formula & symmetry & case & theory & remark & result \\
\hline
tetragonal Sc$_{4}$Mg$_{3}$CdSb$_{4}$Te$_{4}$ & No. 123 & - & r²SCAN+rVV10 & - & magnetic moment per atom 0.00 μ_B/atom \\
monoclinic Al$_{24}$GeSi$_{5}$O$_{48}$ & No. 10 & - & r2SCAN meta-GGA & - & magnetic moment per atom 0.00 μ_B/atom \\
orthorhombic SrCo$_{2}$GeN & No. 63 & - & r2SCAN meta-GGA & - & formation energy -0.41 eV per atom \\
orthorhombic Tl₂AlCl₉ & No. 20 & - & r2SCAN meta-GGA & - & magnetic moment per atom 0.00 μ_B/atom \\
Mg3In2Sn3As8 & P-42m & (221) surface & r²SCAN+rVV10 & perhaps lowered by a distortion & γ$_{surf}$ 0.82 J m⁻² \\
(111)-oriented cubic CsTlF$_{3}$ surface & No. 225 & - & r²SCAN+rVV10 & - & γ$_{surf}$ 0.26 J m⁻² \\
rhombohedral AgAlF$_{6}$ & No. 148 & - & r²SCAN+rVV10 & - & V/N 11.4 Å³/atom \\
hexagonal Rb$_{4}$Sc$_{3}$O$_{6}$ & No. 189 & - & r²SCAN+rVV10 & - & shear modulus 14 GPa; Young's modulus E 36 GPa \\
orthorhombic Ca$_{2}$Al$_{6}$O$_{11}$ & No. 58 & - & r2SCAN meta-GGA & - & magnetic moment per atom 0.00 μ_B/atom \\
tetragonal Y$_{3}$NiSb$_{3}$ & No. 119 & - & r2SCAN meta-GGA & - & formation energy -1.20 eV per atom \\
(104)-oriented tetragonal Mg$_{4}$Ag$_{3}$Tl surface & No. 123 & - & r2SCAN meta-GGA & - & electron work function 3.97 eV \\
Ti8Ru8Ir8Ga7Si & F-43m & - & r2SCAN meta-GGA & - & formation energy -0.88 eV per atom \\
CaPtSi & P213 & - & r2SCAN meta-GGA & - & bulk elastic modulus 92 GPa \\
(110)-oriented orthorhombic TaNbB$_{2}$ surface & No. 31 & - & r2SCAN meta-GGA & - & γ$_{surf}$ 3.51 J m⁻² \\
Ac2NTe & P4/nmm & (103) surface & DFT (PBEsol) & - & γ$_{surf}$ 0.58 J m⁻² \\
orthorhombic V$_{15}$IrB$_{16}$ & No. 25 & - & r2SCAN meta-GGA & - & bulk elastic modulus 291 GPa \\
HgBeSe2 & I-42d & Li on Be's site & r²SCAN, against HSE06's band edges & - & depth of the donor charge transition level from the CBM 1.77 eV; deepest defect level measured from the nearest band edge 0.09 eV; acceptor level above the VBM 0.09 eV \\
(10-12)-oriented trigonal LiMnSe$_{2}$ surface & No. 164 & - & r2SCAN meta-GGA & - & electron work function 4.82 eV \\
cubic Cd$_{3}$ZnSe$_{4}$ & No. 215 & - & r²SCAN+rVV10 & - & bulk elastic modulus 57 GPa \\
(100)-oriented orthorhombic Ti$_{3}$Co$_{4}$Sb$_{3}$ surface & No. 44 & - & r2SCAN meta-GGA & - & electron work function 4.42 eV \\
(0001)-oriented hexagonal In$_{2}$Zr$_{6}$P$_{3}$S$_{6}$ surface & No. 176 & - & r2SCAN meta-GGA & - & γ$_{surf}$ 0.07 J m⁻² \\
WRe3ON7H4 & Pmc21 & - & r²SCAN+rVV10 & - & calculated density 9.86 g/cc; energy relative to competing phases -2 meV/atom; cohesive energy 5.35 eV per atom \\
(10-10)-oriented hexagonal Co$_{5}$Ge surface & No. 189 & - & r2SCAN meta-GGA & - & γ$_{surf}$ 1.96 J m⁻² \\
Gd3Si6N11 & P4bm & (101) surface & r2SCAN meta-GGA & - & γ$_{surf}$ 2.21 J m⁻² \\